Calculated properties

We ran DFT-PBEsol on K₃Au₃Bi₂ (space group P-6m2) and found that its ΔE_f is 0.00 eV atom⁻¹.
When MgYGa (space group P-62m) is calculated with DFT-PBEsol, the ΔE_f is -0.54 eV atom⁻¹.
When AuIn (space group Pm-3m) is calculated with PET-OMat-S (machine-learned potential), the ΔE_f is -0.12 eV atom⁻¹. As measured, AuIn (phase not stated) has a formation enthalpy of -10.8 kcal/mol, or -0.234 eV/atom (298.15 K).
When KYHf₂O₆ (space group P4/mmm) is calculated with DFT-PBE, the ΔE_f is -3.20 eV atom⁻¹.
We ran DFT-r2SCAN on NbWCr₂N₂ (space group P4mm) (remark: doubtful: it includes the strain energy of another functional's geometry) and found that its ΔE_f is -0.48 eV atom⁻¹.
We ran DFT (LDA) on CaZrCo₄Si₄ (space group C2/m) (remark: doubtful: it includes the strain energy of another functional's geometry) and found that its ΔE_f is -0.72 eV atom⁻¹.
When CaBaTi2O6 (space group Pmm2) is calculated with MACE-MPA-0 (machine-learned potential) (remark: doubtful: it relaxed to a cell whose proportions differ from the given one's by over 8%), the ΔE_f is -3.24 eV atom⁻¹.
When MgSiTa2O8 (space group P2) is calculated with DFT-PBE (remark: doubtful: it includes the strain energy of another functional's geometry), the ΔE_f is -2.76 eV atom⁻¹.
We ran DFT-r2SCAN on TaHf2VC2 (space group Cm) (remark: doubtful: it includes the strain energy of another functional's geometry) and found that its ΔE_f is -0.64 eV atom⁻¹.
When ordered SnS₀.₅Se₀.₂₅Te₀.₂₅ (space group Pm) is calculated with revTPSS (remark: doubtful: it includes the strain energy of another functional's geometry), the ΔE_f is -0.45 eV atom⁻¹.
When B₂AlAsSb₂ (space group P3m1) is calculated with MACE-MPA-0 (machine-learned potential), the ΔE_f is 0.15 eV atom⁻¹.
When AlSc4N5 (space group I4/m) is calculated with DFT-PBEsol, the ΔE_f is -1.85 eV atom⁻¹.
We ran r2SCAN+rVV10 on AlBP₂ (space group Cmm2) (remark: doubtful: it includes the strain energy of another functional's geometry) and found that its ΔE_f is 0.10 eV atom⁻¹.
When ordered Cs₀.₅Li₀.₅TaO₃ (space group Amm2) is calculated with DFT-PBE, the ΔE_f is -2.52 eV atom⁻¹.
When ordered Hg₀.₂Zn₀.₈S₀.₆Se₀.₄ (space group R3m) is calculated with MACE-MPA-0 (machine-learned potential), the ΔE_f is -0.62 eV atom⁻¹.
We ran vdW-DF2 on BaSnN₃ (space group Pm-3m) (remark: doubtful: it includes the strain energy of another functional's geometry) and found that its ΔE_f is 0.39 eV atom⁻¹.
We ran DFT-r2SCAN on ZrCl (space group F-43m) (remark: doubtful: it includes the strain energy of another functional's geometry) and found that its ΔE_f is -0.31 eV atom⁻¹. As measured, ZrCl (R-3m) has a formation enthalpy of -63 kcal/mol (single crystal, 298.15 K).
When Be3MnAu3Hg (space group R3) is calculated with DFT-PBEsol, the ΔE_f is 0.03 eV atom⁻¹.
When Cs₂BaPbCl₆ (space group P4/mmm) is calculated with DFT-PBE, the ΔE_f is -1.94 eV atom⁻¹.
We ran SevenNet-l3i5 (machine-learned potential) on RuCo2NiSi8 (space group R3m) and found that its ΔE_f is -0.44 eV atom⁻¹.
When IrNiSi₂ (space group Pmn2₁) is calculated with DFT-PBEsol, the ΔE_f is -0.69 eV atom⁻¹.
When KFeZr₂O₆ (space group Amm2) is calculated with DFT-PBE (remark: not the ground state; doubtful: it includes the strain energy of another functional's geometry), the ΔE_f is -2.40 eV atom⁻¹.
We ran DFT-PBE on Hf2MoTiO8 (space group P-4m2) (remark: doubtful: it includes the strain energy of another functional's geometry) and found that its ΔE_f is -2.76 eV atom⁻¹.
We ran DFT-PBE on Ni₃Sn₃Bi (space group Cm) and found that its ΔE_f is -0.16 eV atom⁻¹.